| Formula | Symmetry | Method | Remark | Result |
|---|---|---|---|---|
| Pt1 Se5 V1 | Cmcm, orthorhombic | r2SCAN+rVV10 | - | field gradient Vzz (V) -3.22 ×10²¹ V/m²; field gradient's asymmetry (V) 0.14; quadrupole coupling size (V) 4.05 MHz; highest NQR line (V) 0.867 MHz |
| KHSO$_{5}$·H$_{2}$O | C2/c, monoclinic | r2SCAN+rVV10 | - | elastic constant (C11) 51.9 GPa; elastic constant (C12) 20.6 GPa; elastic constant (C13) 13.9 GPa; elastic constant (C22) 40.8 GPa; elastic constant (C23) 16.0 GPa; elastic constant (C33) 39.8 GPa |
| C1 Te5 Y6 | C2/m, monoclinic | r2SCAN+rVV10 | - | states at the Fermi level per eV per atom of its element (Y 4d) 1.00; states at the Fermi level per eV per atom of its element (C 2p) 0.045; states at the Fermi level per eV per atom of its element (Te 5s) 0.006; states at the Fermi level per eV per atom of its element (Te 5p) 0.073 |
| ordered LaGa$_{0.25}$Al$_{0.75}$ | Pmm2, orthorhombic | DFT-r2SCAN | - | hydrostatic bulk modulus 44.5 GPa |
| Pd2Pt3Zn4 | P-3m1 | DFT-r2SCAN | - | width of hyperbolic range 0.00 eV; mean interband ε2 from 800 to 2500 nm 45 |
| B6 Sc1 Ta4 | Cmmm, orthorhombic | DFT-r2SCAN | - | mean Bader charge (Sc) 1.56 e; mean Bader charge (Ta) 1.15 e; mean Bader charge (B) -1.03 e |
| Al1 Bi1 Cl4 Se1 | I-4, tetragonal | r2SCAN+rVV10 | - | energy above hull 5 meV/atom; cohesive energy 3.44 eV/atom; density 3.82 g/cm³; formation energy with spin-orbit coupling -1.367 eV/atom |
| C5 Ni3 Y4 | C2/m, monoclinic | DFT-r2SCAN | metallic, and in good metals electrons carry most of the heat | bulk over shear modulus 2.07; longitudinal sound speed 5.89 km/s; transverse sound speed 3.19 km/s; mean sound speed 3.56 km/s; Debye temperature 433 K; minimum lattice thermal conductivity 1.1 W/(m K) |
| Cu1 Mn1 Ni2 | P4/mmm, tetragonal | DFT-r2SCAN | - | formation energy -0.13 eV per atom |
| Au3 Ga1 Ge4 Sr2 | P-4m2, tetragonal | DFT-r2SCAN | - | resistivity times mean free path along worst axis 46.8 ×10⁻¹⁶ Ω m² |
| O7 Pr3 Ru1 | Amm2, orthorhombic | DFT-r2SCAN | - | electron mass (along a) 0.92 m_e; electron mass (along b) 4.6 m_e; electron mass (along c) 9.0 m_e |
| Mg1 Se2 | C2/m, monoclinic | r2SCAN + SOC | - | valence spin splitting 0.00 meV; valence spin splitting coefficient α 0.00 eV Å; conduction spin splitting 0.00 meV; conduction spin splitting coefficient α 0.00 eV Å |